Calculated properties

Ag$_{2}$Cl$_{4}$Zn in I$\bar{4}$ | GGA-PBEsol | calculated maximum bandgap in the neighbourhood of the Fermi energy 2.087 eV | calculated energy gap between occupied and unoccupied states 2.087 eV
Br$_{6}$Rb$_{2}$Ti in Fm$\bar{3}$m, In-for-Ti substitution (In$_{\mathrm{Ti}}$), sublattice concentration 1/4 | HSE (remark: doubtful: it includes the strain energy of another functional's geometry) | ΔE$_{sub}$ 4.17 eV
CuIrZn$_{6}$ in Pmm2 | r2SCAN+SOC | N(E) within ~0.4 eV of E$_{F}$ 0.284 states/eV per atom
Mg$_{5}$PtRh$_{4}$ in P4/mmm, (1 1 0) facet, t$_{film}$ = 4.4 Å | HSE | calculated bandgap energy 0.00 eV